{"compound": "amorphous Ga2O3", "system": "Ga atom (bonded to 5 O; to 4 O without the defect; 2.57 Å from the defect) at interstitial H (charge -1; as H on metal; nearest metals Ga at 1.6 Å, Ga at 2.5 Å, Ga at 2.6 Å, Ga at 2.8 Å and Ga at 3.7 Å)", "method": "HSE06 on r2SCAN geometries", "remark": "such values missed their lab check; a learned potential made the glass; usually not the lowest form at this charge; includes a lasting rearrangement of the glass", "quadrupole coupling C_Q of ⁷¹Ga [MHz]": 13.0}
{"compound": "reduced-density amorphous InGaZnO4 (ρ = 4.75 g cm⁻³)", "system": "Ga atom (neighbours O at 1.82, 1.85 and 1.88 Å; H at 1.62 Å; nearest metal Zn at 2.96 Å; 1.62 Å from the defect) at an O vacancy holding two H (charge +2; as one H on metal and a hydroxyl; the missing O was bonded to 2 In, 1 Ga and 1 Zn; nearest metals Zn at 2.0 Å, Ga at 2.1 Å, In at 2.6 Å, In at 2.7 Å and Ga at 3.3 Å)", "method": "HSE06 on r2SCAN geometries", "remark": "such values missed their lab check; a learned potential made the glass", "quadrupole coupling C_Q of ⁷¹Ga [MHz]": 15.4, "field-gradient asymmetry η": 0.62}